Calculated properties

LAK ΔSCF on r²SCAN geometries predicts that an O atom (neighbours Zn at 1.90 Å (which has 4 O), Ga at 1.95 Å (5 O), Zn at 1.98 Å (4 O), In at 2.32 Å (6 O)) in amorphous InGaZnO4 of low density (5.53 g/cm³) (defect-free, quenched sample 1) (remark: not checked against measurements; a learned potential made the glass) has a ΔEB(O 1s) with respect to the pristine-film O average of 0.37 eV.

GGA-PBEsol predicts that polar orthorhombic (Pca21) ZrO2 with Gd on 6.25% of the cation sites, Ga on 6.25% of the cation sites and compensating vacancies on 3.12% of the O sites (stress-free, one quasi-random Zr28Gd2Ga2O62 cell) (remark: not checked against measurements; 4f levels left out) has a calculated energy gap (counting any defect levels) of 3.54 eV.

one-shot HSE06 on r²SCAN+rVV10 orbitals and geometries predicts that a substrate-free HfO₂ film with a thickness of 8 cation layers, cut parallel to the (101) plane of the polar Pca21 crystal (polarization along c, NH₃ adsorbed on both sides, 1 per side per 36 Å² surface cell) (remark: not checked against measurements; it may have no barrier to the lower form; sensitive to the arrangement of H; only metastable) has a shift in bulk-based ionization potential from the bare-slab value (averaged over both surfaces) of -0.21 eV.

rev-vdW-DF2 gives a 6-atom Sn cluster on hydroxylated α-Al₂O₃(0001), with 15.3 bridging OH per nm² (most stable structure located, not reacted with the substrate) (remark: the same calculation in r2SCAN+rVV10 missed its lab check) an energy gain per atom on clustering of isolated adatoms (positive if clustering is favorable) of 1.56 eV, an E_4 + E_2 − EN (adsorbed clusters, N the total number of atoms) of 2.20 eV and an E_3 + E_3 − EN (adsorbed clusters, N the total number of atoms) of 3.66 eV.

GGA-PBEsol predicts that rocksalt MgO with 2 Mg replaced by Be in a supercell of 16 formula units (one quasi-random cell, (001) film at +2% biaxial strain, space group P1, pseudocubic axes a ≤ b, single domain at 0 K and fixed strain) (remark: not checked against measurements; r2SCAN+rVV10 misses the rise in permittivity seen in real (Be,Mg)O films) has a relative permittivity normal to the film between −1 and +1 MV/cm of 8.85, an out-of-plane induced polarization at 1 MV/cm (stiffer sense) of 0.69 μC/cm2 and an ESD (1 MV/cm, field normal to film, stiffer sense) of 0.35 J/cm³.

r²SCAN+rVV10 predicts that the reaction SiHCl3(g) → SiHCl2* + Cl* (dissociative adsorption; the two halves go to facing atoms of two dimer rows) at whichever two nearby dimer atoms give the lowest path (bare Si and bare Si) on adsorbate-free Si-terminated Ge(001) surface with 2×1 periodicity (periodic surface cell, 2.56 nm²) has a ZPE shift of the forward reaction barrier, from the adsorbed state of 0.00 eV, a ZPE correction to the transition state energy, referenced to the separated reactants of 0.00 eV, a change in the pre-reaction adsorption energy on including ZPE of 0.01 eV and a ZPE correction to the reaction energy, separated reactants → product of 0.02 eV.

HSEsol predicts that a substitutional Pb impurity at the Zr site in monoclinic zirconium dioxide (most stable configuration of each charge state) (remark: not checked against measurements) has a trace of the relaxation volume tensor for q = -2, EF at the VBM of 17.2 Å3, a ΔV_rel (q = -2, EF = EC) of 15.0 Å3, a gradient of formation energy against tensile biaxial strain, (001) plane, charge -2, p-type limit (EF at VBM) of -326 meV/% and a dE^f/dε under [100] uniaxial tension, charge state -2, EF = EV of -167 meV/%.

PBEsol ΔSCF on r²SCAN+rVV10 geometries gives an F atom (in C5HF6O2; bonded to C; one of 6 alike) of reacted hexafluoroacetylacetone (enol) (split into C5HF6O2 (on Mo) and H (on O)) on Mo(110), with half a layer of O in threefold hollows (2×1) (coverage 0.89 per nm²) (remark: its lab check passed, but had no case like this; other products may be lower) an EB(F 1s) (EF = 0, calibrated to one experimental line) of 686.93 eV.

RPBE ΔSCF on r²SCAN+rVV10 geometries predicts that a surface Pt atom (bonded to 9 Pt, and to C of the adsorbate; 0.1 Å above the adsorbate-free surface's top heavy atom; one of 3 alike) beside the adsorbed product of the step Ru(dmbd)(CO)3 → Ru(dmbd)(CO)2* + CO* (dmbd = 2,3-dimethylbutadiene) on pristine Pt(111) (coverage 0.94 × 10¹⁴ cm⁻²) (remark: its lab check passed, but had no case like this; the program warned about the relaxation's electronic state; the product may have lower forms) has an EB(Pt 4f7/2) (EF = 0, calibrated to one experimental line) of 71.18 eV and a ΔBE(Pt 4f7/2) vs. the substrate peak of 0.12 eV.

PBEsol ΔSCF on r²SCAN+rVV10 geometries predicts that a C atom (in a molecule with no bond to the surface; bonded to 3 H and C) of intact adsorbed EtCOOH on α-cristobalite SiO2(101) with 4.9 single silanols per nm² (coverage 0.61 per nm²) (remark: not checked against measurements) has a core-level C 1s binding-energy shift (relative to C bonded to 3 H and C in gaseous EtCOOH) of -0.38 eV.

ωB97M-V/SMD//B3LYP-D4 predicts that the Ge(GeH₃)₃–OH + HCl reaction in water (Ge–O cleavage, cluster model of Ge) (1 M pre-complexed etchant, +3 explicit H2O, direct reaction, no adduct formed) (remark: this method missed its lab check) has a free energy of the pre-reaction complex with respect to the isolated reactants at 25 °C of 3.8 kJ mol⁻¹, a relative Gibbs energy of the TS at 25 °C (Ge-Cl formation, Ge-O cleavage and 2 H transfers, separated reactants = 0) of 24.0 kJ mol⁻¹ and a Gibbs free energy change from the separated reactants to the product complex at 25 °C of -17.2 kJ mol⁻¹.

PBEsol at r²SCAN's lattice predicts that C on Si's site next to Zn on Si's site in diamond cubic Si (space group Fd-3m) (charge -1, Cs but nearly C3v symmetry, local vibrational mode: the highest of 3) has a harmonic frequency calculated in the 64-atom host supercell with one k-point of 638 cm-1.

GGA-PBEsol predicts that randomly located carbon interstitial defects (C_i) in ruthenium metal (Ru) (space group P6₃/mmc) (defect-to-lattice-site ratio 12.0:100) has an rms displacement u_rms of atoms from their lattice sites of 0.12 angstrom, a largest principal strain against the perfect crystal at equal volume (in any cell, uncertain by up to 2 points) of 1.2 % and an average number of Ru neighbors per interstitial atom of 6.

RPBE on rescaled rev-vdW-DF2 geometries predicts that Mo in place of one Ti atom 0.2 Å below the TiN(100) surface (remark: the same calculation in rev-vdW-DF2 missed its lab check on pure metals; run without spin, though it may be magnetic) has an E_f(Mo_Ti) with respect to solid Mo and Ti of 2.83 eV and a seg. energy (ref. like site at depth 4.2 Å, negative favors this site) of -0.23 eV.

harmonic transition-state theory on optB88-vdW//rev-vdW-DF2 gives the surface reaction MoOCl₄* + SiI₃* ⟶ MoOCl₃* + SiClI₃* on the Si-terminated Mo₃Si(110) slab (remark: the same calculation in rev-vdW-DF2 missed its lab check on barriers) a common logarithm of the rate constant of the forward reaction in s⁻¹ per site, at 200 °C and unit coverages of 2.2, a common logarithm of the rate constant of the forward reaction in s⁻¹ per site, at 300 °C and unit coverages of 4.1, a common logarithm of the rate constant of the forward reaction in s⁻¹ per site, at 400 °C and unit coverages of 5.5 and a common logarithm of the rate constant of the back reaction in s⁻¹ per site, at 300 °C and unit coverages of 2.8.

LC-ωPBE-D3(BJ)/SMD//B3LYP-D4 predicts that the combined attack of HF and H₃O⁺ on an Y(OH)₂(H₂O)-OY(OH)₂(H₂O) cluster representing Y₂O₃ with Y–O bond rupture in aqueous medium (microsolvated by 3 additional waters, etchant at 1 mol L⁻¹ with its components already associated, alternative to the lowest-energy path found, new group first adds to the metal) (remark: this method missed its lab check; the metal has fewer neighbors than in many solids, so may react far more easily than its film; the metal may hold too few waters; ωB97M-V's barriers on metals are below measured ones; forms with a further bridge, which can be much lower, were left out) has a Δ‡G at 25 °C (greatest increase from the reactants or any preceding local minimum) of 37.4 kJ mol⁻¹.

r²SCAN + spin-orbit coupling predicts that SnPd₅P (space group P4/mmm) (r2SCAN lattice parameters and atomic positions) has an areal ballistic conductance for transport normal to the (001) plane of 0.523 ×10¹⁵ S/m², an areal ballistic conductance for transport normal to the (100) plane of 0.485 ×10¹⁵ S/m², an areal ballistic conductance for transport normal to the (110) plane of 0.549 ×10¹⁵ S/m², an areal ballistic conductance for transport normal to the (101) plane of 0.512 ×10¹⁵ S/m² and an areal ballistic conductance for transport normal to the (111) plane of 0.533 ×10¹⁵ S/m².

RPBE gives an fcc Cu bicrystal with substitutional Bi at its Σ5 (210)[001] symmetric tilt boundary (0 K tensile test normal to the GB at fixed cross section, one Bi solute per 0.14 nm² of GB, bicrystal model with 30 sites, 3.6 Å smallest width and 12 Å GB spacing, elongation relative to the clean bicrystal, tension positive) a normal component of stress at 18% extension of 7.9 GPa and a normal component of stress at 19.5% extension of 8.5 GPa.

RPBE//rev-vdW-DF2 predicts that the reaction CH2C(O)CHC(CH)O* → CH2C(O)CHC(C)O* + H* on Co(0001) (remark: not checked against measurements) has a reaction energy with each species adsorbed separately of 0.15 eV.

GGA-PBEsol predicts that Cu solute substituting for W at the screw dislocation with Burgers vector 1/2⟨111⟩ in tungsten (W) (space group Im3̄m) (Burgers vector b = 1/2⟨111⟩, ξ = ⟨111⟩, linear defect density of 1 per 8.2 Å) (remark: the same calculation in r2SCAN missed its lab check) has a binding energy to the dislocation (positive = attractive) of 0.93 eV.

r²SCAN+rVV10 predicts that one H2O molecule in OSG network (SiCOH) of composition Si₂₇C₁₈O₄₅H₅₄ with 1.5 silicon atoms per CH3 group (saddle point at one cell's diffusion bottleneck, centred 2.37 Å from the closest atom of the pristine glass, with a shortest contact of 2.08 Å (H–H)) (remark: the glass is a bond-switching model; a lower path may be missing) has a maximum guest harmonic frequency in the frozen-host approximation of 3880 cm-1, a rigid-host harmonic frequency ω of guest mode 2 (in descending order of frequency) of 3770 cm-1, a rigid-host harmonic frequency ω of guest mode 3 (in descending order of frequency) of 1580 cm-1, a rigid-host harmonic frequency ω of guest mode 4 (in descending order of frequency) of 260 cm-1, a rigid-host harmonic frequency ω of guest mode 5 (in descending order of frequency) of 200 cm-1 and a rigid-host harmonic frequency ω of guest mode 6 (in descending order of frequency) of 140 cm-1.

r2SCAN meta-GGA gives a Zn atom (bonded to 4 O; 3.84 Å from the defect) (the higher in shift of 2 such) at an O vacancy holding one H (charge -1; as H on metal; the missing O was bonded to 2 Ga and 1 Zn; nearest metals Ga at 1.8 Å, Zn at 2.0 Å, Ga at 2.4 Å, Zn at 2.5 Å and Zn at 3.1 Å) in amorphous In-Ga-Zn oxide (In:Ga:Zn = 1:3:6) (remark: not checked against measurements; a learned potential made the glass; it may ionize in a larger cell; metals trap two of the electrons, and in HSE06 such forms are almost never as stable as charge +1; without the cell's charged background, about 0.2 eV higher per unit of positive charge; with the core hole its sign may differ) an initial-state Zn 1s core-level binding energy shift relative to the Zn average in the defect-free film of 0.32 eV and an initial-state ΔBE(Zn 1s) vs. the same atom without the defect of -0.01 eV.

r²SCAN+rVV10 on rescaled rev-vdW-DF2 geometries predicts that Pt in place of one Al atom 2.1 Å below the Al/Ni-terminated NiAl(110) surface (remark: the same calculation in rev-vdW-DF2 missed its lab check on pure metals) has an E_f(Pt_Al) with respect to solid Pt and Al of 0.95 eV and a seg. energy (ref. like site at depth 4.2 Å, negative favors this site) of 0.17 eV.

r²SCAN+rVV10 gives gaseous In(C2H5)3 a ΔE for 2 monomers → dimer, per dimer of -0.62 eV.